First-principles data

DFT-r2SCAN predicts that hafnium zirconium nitride (Hf<sub>3</sub>ZrN<sub>4</sub>) (space group Pmm2) (lattice fixed to that of Hf<sub>3</sub>TiN<sub>4</sub>) has an electron-phonon coupling constant λ of 0.382 and an electrons' mean free path at 300 K of 9.640 nm.
DFT-r2SCAN gives the Ta-Nb-Mo compound TaNbMo<sub>2</sub> (space group Pm) an electron-phonon coupling constant λ of 0.353 and an electrons' mean free path at 300 K of 11.34 nm.
DFT-PBEsol gives the Zr-Cu-Zn compound ZrCu<sub>2</sub>Zn (space group Fm-3m) an electron-phonon coupling constant λ of 0.328 and an electrons' mean free path at 300 K of 7.730 nm.
DFT-PBEsol gives the Zr-Sc compound ZrSc (space group Pbcm) ((2+2) SL) an electron-phonon coupling constant λ of 0.639 and an electrons' mean free path at 300 K of 1.787 nm.
DFT-PBEsol predicts that the La-Ni compound LaNi (space group Cmcm) has an electron-phonon coupling constant λ of 0.589 and an electrons' mean free path at 300 K of 3.556 nm.
When unstrained Cu (Fm-3m) is measured, the electron–phonon coupling constant is 0.08 (femtosecond pump-probe reflectivity). DFT-r2SCAN predicts that fcc Cu (under +5.4% shear between [001] and [110]) has an electron-phonon coupling constant λ of 0.129 and an electrons' mean free path at 300 K of 39.96 nm.
DFT-PBEsol predicts that NbSi (space group P213) has an electron-phonon coupling constant λ of 0.778 and an electrons' mean free path at 300 K of 4.437 nm.
DFT-r2SCAN gives the W-Mo-Ir-Ru compound WMoIrRu (space group Pmmm) an electron-phonon coupling constant λ of 0.599 and an electrons' mean free path at 300 K of 6.546 nm.
DFT-PBEsol gives Zr<sub>2</sub>CS MAX phase (+3% biaxial strain parallel to (10-10)) an electron-phonon coupling constant λ of 0.155 and an electrons' mean free path at 300 K of 19.28 nm.
DFT-PBEsol gives Co2HfSi2 (space group I4/mmm) (-1.5% biaxial strain in the (100) plane) an electron-phonon coupling constant λ of 0.216 and an electrons' mean free path at 300 K of 10.28 nm.
DFT-PBEsol predicts that CuSbTe (space group Pmn2<sub>1</sub>) (lattice fixed to that of NiSbTe) has an electron-phonon coupling constant λ of 0.611 and an electrons' mean free path at 300 K of 6.037 nm.
DFT-r2SCAN gives Ru7Ir (space group Cmm2) an electron-phonon coupling constant λ of 0.450 and an electrons' mean free path at 300 K of 7.805 nm.
DFT-r2SCAN gives NbTiSrBaO<sub>6</sub> (space group F-43m) an electron-phonon coupling constant λ of 0.191 and an electrons' mean free path at 300 K of 13.02 nm.
DFT-PBEsol predicts that the Ti-Zr compound TiZr<sub>3</sub> (space group Pm-3m) has an electron-phonon coupling constant λ of 1.345 and an electrons' mean free path at 300 K of 1.667 nm.
DFT-r2SCAN gives CaLa2AgAl3Ge2 (space group Amm2) an electron-phonon coupling constant λ of 1.161 and an electrons' mean free path at 300 K of 2.208 nm.
DFT-r2SCAN gives magnesium aluminum nitride (Mg<sub>6</sub>Al<sub>2</sub>N) (space group Fm-3m) (lattice fixed to that of Mg<sub>6</sub>Ga<sub>2</sub>N) an electron-phonon coupling constant λ of 0.333 and an electrons' mean free path at 300 K of 11.60 nm.
DFT-PBEsol gives CaLaPdAu (space group Amm2) (on the lattice of CaLaPdCu) an electron-phonon coupling constant λ of 0.322 and an electrons' mean free path at 300 K of 7.001 nm.
DFT-r2SCAN gives the Rh-Al compound RhAl<sub>3</sub> (space group Pm-3n) an electron-phonon coupling constant λ of 0.138 and an electrons' mean free path at 300 K of 20.20 nm.
DFT-r2SCAN gives the Mo-Ta-W compound MoTaW<sub>4</sub> (space group Cmmm) an electron-phonon coupling constant λ of 0.210 and an electrons' mean free path at 300 K of 22.26 nm.
DFT-r2SCAN predicts that zirconium titanium nitride (ZrTi<sub>2</sub>N) (space group Cmmm) has an electron-phonon coupling constant λ of 0.234 and an electrons' mean free path at 300 K of 9.873 nm.
DFT-r2SCAN gives MgAl (space group Pmmm) an electron-phonon coupling constant λ of 0.413 and an electrons' mean free path at 300 K of 16.92 nm.
DFT-r2SCAN gives PdZn (space group P213) an electron-phonon coupling constant λ of 0.394 and an electrons' mean free path at 300 K of 8.290 nm.
DFT-r2SCAN predicts that the Nb-Ti-Pt compound Nb<sub>6</sub>TiPt (space group Pm-3) has an electron-phonon coupling constant λ of 1.074 and an electrons' mean free path at 300 K of 1.513 nm.
DFT-PBEsol predicts that the Ta-Nb-Mo compound TaNb<sub>2</sub>Mo (space group Immm) (lattice fixed to that of HfNb<sub>2</sub>Mo) has an electron-phonon coupling constant λ of 0.691 and an electrons' mean free path at 300 K of 5.499 nm.
DFT-r2SCAN gives the Ti-Nb-Al compound Ti<sub>2</sub>NbAl<sub>3</sub> (space group Cmmm) an electron-phonon coupling constant λ of 0.450 and an electrons' mean free path at 300 K of 6.526 nm.
DFT-r2SCAN predicts that the Mg-Sc-Ni-Cu compound MgScNiCu (space group F-43m) has an electron-phonon coupling constant λ of 0.339 and an electrons' mean free path at 300 K of 7.519 nm.
DFT-r2SCAN predicts that TaNbWCu3 (space group Pm) has an electron-phonon coupling constant λ of 0.585 and an electrons' mean free path at 300 K of 4.410 nm.
DFT-r2SCAN gives lanthanum gallium oxide (La<sub>3</sub>GaO) (space group Pm-3m) an electron-phonon coupling constant λ of 0.390 and an electrons' mean free path at 300 K of 6.469 nm.
DFT-r2SCAN predicts that strontium aluminum silicide (SrAlSi) (space group Cmcm) has an electron-phonon coupling constant λ of 0.498 and an electrons' mean free path at 300 K of 5.586 nm.
DFT-r2SCAN gives the Sr-Ga-Sn compound Sr<sub>2</sub>GaSn (space group Amm2) (remark: doubtful) an electron-phonon coupling constant λ of 0.216 and an electrons' mean free path at 300 K of 7.432 nm.
DFT-r2SCAN predicts that the Lu-Ni-Al compound LuNi<sub>4</sub>Al (space group F-43m) has an electron-phonon coupling constant λ of 0.337 and an electrons' mean free path at 300 K of 4.188 nm.
DFT-r2SCAN predicts that MgInCu4 (space group F-43m) has an electron-phonon coupling constant λ of 0.361 and an electrons' mean free path at 300 K of 10.99 nm.